First-principles data

We ran rev-vdW-DF2 on SiH3(NEt2) adsorbed on Ru(0001), with a quarter layer of O in hcp hollows (2×2) (coverage 0.99 per nm², intact) (remark: at best metastable, as a reacted form is lower in r2SCAN+rVV10) and found that its shortest adsorbate–surface H–Ru distance is 1.74 angstrom.